First-principles data

Crystal; Symmetry; System; Functional; Result
Zn4S2SeTe; Pmm2, orthorhombic; (010)-plane biaxial strain: -3%, cell clamped out of plane; PBEsol; lowest ω_opt(Γ) (< 0 if imaginary) 34.79 cm^-1
YLuAl2O6; P-3m1, trigonal; under uniaxial strain of +2.4% in the [0001] direction; r2SCAN; average volume per atom 12 Å3/atom